Calculations on the reaction Ru(CH2CHCHCH2)(PhEt)* → Ru(CH2CHCHCH)(PhEt)* + H* on Ru(0001) precovered with 3.8 NH per nm² (1.59 nm² cell, PhEt: ethylbenzene) with optB88-vdW//rev-vdW-DF2 (remark: the same calculation in rev-vdW-DF2 missed its lab check on clean surfaces' barriers) yield a transition-state energy relative to the gas-phase reactant of -1.61 eV.